Sc$_2$Pd$_2$Ge (scandium palladium germanide) (No. 15), (110) surface plane, 9.5 Å thick film by DFT-PBEsol → specific surface energy 1.64 J/m²
Na$_2$CdTiO$_4$ (sodium cadmium titanium oxide) (No. 82), (100) surface plane, 5.1 Å thick film by DFT-PBEsol → specific surface energy 0.70 J/m²
CdZn$_4$S$_4$Se (No. 119), (100) surface plane, 3.9 Å thick film by DFT (r2SCAN) → specific surface energy 0.40 J/m²
Eu$_2$CN$_2$Cl$_2$ (No. 12), (100) surface plane, 14.2 Å thick film by PET-OMat-S (machine-learned potential) → specific surface energy 0.57 J/m²
intermetallic Au$_7$Zn$_2$Ga$_2$ (No. 44), (010) surface plane, 18.5 Å thick film by BEEF-vdW (remark: doubtful: it includes the strain energy of another functional's geometry) → specific surface energy 0.49 J/m²
intermetallic AgAuPdSn (No. 156), (11$\bar{2}$0) surface plane, 7.7 Å thick film by HSE03 (remark: doubtful: it includes the strain energy of another functional's geometry) → specific surface energy 0.65 J/m²
Ga6PAs5 (C2), (100) surface, 6.0 Å film by DFT (r2SCAN) → specific surface energy 0.77 J/m²
Zr$_5$CN$_4$ (No. 71), (010) surface plane, 9.1 Å thick film by DFT (r2SCAN) → specific surface energy 1.57 J/m²
cobalt metal (Co) (No. 166), (0001) surface plane, 6.7 Å thick film by PET-OMat-S (machine-learned potential) → specific surface energy 2.19 J/m²; vs lab value: Co (phase not stated): mean surface energy = 2.282 J/m² (high temperature, printed temperature unit doubtful)
AuAsTe (No. 12), (100) surface plane, 22.9 Å thick film by DFT-PBEsol → specific surface energy 0.51 J/m²
NaCd$_2$InS$_4$ (sodium cadmium indium sulfide) (No. 121), (100) surface plane, 15.1 Å thick film by hybrid DFT (HSE06) → specific surface energy 0.56 J/m²
NbV2Ga2 (C2/m), (001) surface, 9.7 Å film by HSE03 (remark: doubtful: it includes the strain energy of another functional's geometry) → specific surface energy 1.64 J/m²
CrP4 (C2/c), (001) surface, 5.3 Å film by DFT (r2SCAN) (remark: doubtful: the cells may be in different spin or electronic states, so their differences needn't come from the stated change) → specific surface energy 1.03 J/m²
intermetallic Mg$_2$ScZn (No. 99), (110) surface plane, 4.4 Å thick film by HSEsol (remark: doubtful: it includes the strain energy of another functional's geometry) → specific surface energy 0.99 J/m²
TaTi$_2$Si$_3$ (tantalum titanium silicide) (No. 10), (100) surface plane, 5.6 Å thick film by hybrid DFT (HSE06) (remark: doubtful: it includes the strain energy of another functional's geometry) → specific surface energy 1.84 J/m²
rubidium tetrabromoaurate(III) (RbAuBr$_4$) (No. 14), (001) surface plane, 4.4 Å thick film by hybrid DFT (HSE06) → specific surface energy 0.06 J/m²